Computed values

When random fcc Ag0.833Al0.167 alloy sheared on (111) by half of 1/6[11-2] (without solute segregation) is calculated with r2SCAN (remark: rough), the fault-normal dilatation is 0.06 Å. When the intrinsic stacking fault on (111) in BN in F-43m, cubic (ε∥ = +2% (biaxial, in-plane, tension positive)) is calculated with r2SCAN, the excess volume per unit fault area, ΔV/A is 0.041 Å and the electron potential-energy step across the fault, towards the cation face is 0.110 eV.